{"compound": "La3YAl2", "space_group": "Pmc21, #26", "method": "DFT-r2SCAN", "number of electrons in occupied 3p states per Al atom": 2.1, "DOS-weighted average of E − EF over occupied Al 3p states [eV]": -1.41}
{"compound": "Y8Ge3PTe4", "space_group": "R-3m", "method": "r²SCAN+rVV10", "number of electrons in occupied 4d states per Y atom": 2.0, "number of electrons in occupied 4s states per Ge atom": 1.4, "DOS-weighted average of E − EF over occupied Ge 4s states [eV]": -8.19, "number of electrons in occupied 4p states per Ge atom": 3.3, "DOS-weighted average of E − EF over occupied Ge 4p states [eV]": -1.72, "number of electrons in occupied 3p states per P atom": 4.0}
{"compound": "Ca3NiSb3", "space_group": "C2/m", "method": "r²SCAN+rVV10", "number of electrons in occupied 3d states per Ni atom": 9.0, "DOS-weighted average of E − EF over occupied Ni 3d states [eV]": -1.66, "number of electrons in occupied 5s states per Sb atom": 1.8, "DOS-weighted average of E − EF over occupied Sb 5s states [eV]": -9.46, "number of electrons in occupied 5p states per Sb atom": 4.3, "DOS-weighted average of E − EF over occupied Sb 5p states [eV]": -2.67}
{"compound": "CaCoC2", "space_group": "Amm2, #38", "method": "DFT-r2SCAN", "number of electrons in occupied 3d states per Co atom": 7.8, "DOS-weighted average of E − EF over occupied Co 3d states [eV]": -2.06, "number of electrons in occupied 2p states per C atom": 3.5, "DOS-weighted average of E − EF over occupied C 2p states [eV]": -4.80}